We ran PET-OMAD-S (machine-learned potential) on Pb4SeS3 (Pm-3m, no. 221) and found that its Debye temperature Θ_D from the average sound velocity is 197.3 K.

When a (11-20)-oriented surface of LaNi2Si (R-3m, no. 166) (thickness t = 4.0 Å) is calculated with DFT (PBE) (remark: doubtful: it includes the strain energy of another functional's geometry), the surface energy σ is 1.43 J/m².

We ran DFT (LDA) on Zn2CdSn3O6 (Cm, no. 8) and found that its electron band mass is 0.20 m_0.

When ZrTi3Co4Sb4 (P-43m, no. 215) is calculated with DFT (r2SCAN), the formation energy from the elements is -0.68 eV/atom.

We ran HSE06+D3(BJ) on Al_Ge (site 2 of 3) in Ge3Si3N8 (Pm, no. 6) (1/6 substitution) (remark: doubtful: the k-mesh, or the interpolation on it, may be too coarse) and found that its calculated widest gap in the density of states around E_F is 3.832 eV, its total magnetization of the cell is 1 Bohr magnetons and its highest spin moment of any atom is 0.205 Bohr magnetons.

When PdPtGeSi (Pm) is calculated with WC, the D(E) averaged from about 0.4 eV below to about 0.4 eV above E_F is 0.261 states/eV per atom.

When Cl_Se (next to 3 Nb) in NbMoSe4 (P-6m2, no. 187) (1/16 substitution) is calculated with DFT (PBEsol), the D(E) averaged from about 0.4 eV below to about 0.4 eV above E_F is 0.293 states/eV per atom.

When a (110)-oriented surface of Na2CdSi (F-43m, no. 216) (thickness t = 9.9 Å) is calculated with DFT (PBE), the surface energy σ is 0.34 J/m².

We ran PBE+D3(BJ) on a two-dimensional (2D) nanosheet of Ga2TeSe (R3m, no. 160) (1-layer-thick film) and found that its average nearest-neighbour interatomic distance is 2.514 angstrom, its distance between the outermost atomic planes is 4.909 angstrom and its a is 3.930 angstrom.

When Ti2TaNbV2N6 (C2, no. 5) is calculated with DFT (r2SCAN), the volume per atom is 9.7 Å³/atom.

When Zn substituting for Al in theta-Al2Cu (I4/mcm) (1 in 16) is calculated with MACE-MPA-0 (machine-learned potential), the substitutional energy is 0.17 eV.

We ran DFT (PBE) on Nb_Ta in TiTaC2 (P4/mmm, no. 123) (1/8 substitution) and found that its substitutional energy is 0.17 eV.

When Ta2NbSi6 (C222) is calculated with SevenNet-0 (machine-learned potential), the formation energy from the elements is -0.51 eV/atom.

We ran SCAN on a (11-20)-oriented surface of CdZnNBr (R3m, no. 160) (thickness t = 6.9 Å) and found that its ionisation energy is 5.43 eV.

When H_i× in TiRu2NbO8 (Cmmm, no. 65) (periodic cell with 24 atoms) is calculated with DFT (r2SCAN), the D(E) averaged from about 0.4 eV below to about 0.4 eV above E_F is 0.314 states/eV per atom, the electron spin polarization in an energy window around E_F is -75.39 %, the total magnetization of the cell is 4.999 Bohr magnetons and the highest spin moment of any atom is 0.809 Bohr magnetons.

When the (100) surface of Ni3Fe (Pmmn) (6.1 Å film) is calculated with DFT (PBE), the D(E) averaged from about 0.2 eV below to about 0.2 eV above E_F is 1.168 states/eV per atom, the electron spin polarization in an energy window around E_F is -77.87 % and the highest spin moment of any atom is 2.940 Bohr magnetons.

When a two-dimensional (2D) nanosheet of WMoTe4 (Pmn2_1, no. 31) (2-layer) is calculated with r2SCAN+rVV10, the vacuum work function is 4.71 eV.

We ran DFT (PBEsol) on a (110)-oriented surface of HfTaB2 (P4/mmm, no. 123) (thickness t = 9.3 Å) and found that its vacuum work function is 5.00 eV.

When a (11-20)-oriented surface of Al2NP (P3m1, no. 156) (thickness t = 5.2 Å) is calculated with DFT (PBE), the ionisation energy is 5.38 eV.

When a (001)-oriented surface of FeSi-type CoSi (thickness t = 6.6 Å) is calculated with DFT (r2SCAN), the vacuum work function is 4.51 eV. As measured, CoSi (P213) has a work function of 4.87 eV (polycrystal).

We ran RPBE+D3 on Cd2Zn2SiGeS8 (C2/m, no. 12) and found that its volume per atom is 20.0 Å³/atom.

We ran PBE0@PBE on a (100)-oriented surface of LaLuO3 (P2_1/m, no. 11) (thickness t = 11.9 Å) and found that its ionisation energy is 6.97 eV.

When a (10-10)-oriented surface of GaN (thickness t = 11.0 Å) is calculated with PET-OMAD-S (machine-learned potential), the surface energy σ is 1.71 J/m².

When NaNbO2 (P6_3/mmc, no. 194) is calculated with PBE0@PBE, the calculated minimum direct band gap is 3.019 eV.

When Se_S (next to 3 Bi) in BiSb3S2Te4 (Cm, no. 8) (1/6 substitution) is calculated with PBE+D3(BJ), the substitutional energy is 0.11 eV.

We ran DFT (PBE) on the (110) surface of B2 RuTi (Pm-3m) (12.9 Å film) (remark: doubtful: it includes the strain energy of another functional's geometry) and found that its surface energy σ is 2.55 J/m².

When HfSiC2 (P3m1, no. 156) is calculated with hybrid DFT (HSE06), the calculated widest gap in the density of states around E_F is 1.596 eV and the calculated HOMO-LUMO energy gap ΔE_HL is 1.596 eV.

We ran DFT (PBEsol) on GeSc2S4 (I-4m2, no. 119) and found that its formation energy from the elements is -1.43 eV/atom.

When a (11-20)-oriented surface of In2Au3Sb5 (R3m, no. 160) (thickness t = 6.7 Å) is calculated with DFT (r2SCAN) (remark: doubtful: it includes the strain energy of another functional's geometry), the surface energy σ is 0.28 J/m².

We ran DFT (PBEsol) on a (010)-oriented surface of M'-type YTaO4 (thickness t = 16.6 Å) and found that its ionisation energy is 7.56 eV.

We ran DFT (PBEsol) on Zr substituting for Sn in cubic BaSnO3 (Pm-3m) (1 in 8) and found that its calculated widest gap in the density of states around E_F is 1.296 eV and its calculated HOMO-LUMO energy gap ΔE_HL is 1.296 eV. As measured, undoped BaSnO3 (perovskite, Pm-3m) has a band gap of 3.1 eV.

We ran rSCAN on Sc2AlGaO6 (R3, no. 146) (remark: doubtful: it includes the strain energy of another functional's geometry) and found that its formation energy from the elements is -3.28 eV/atom.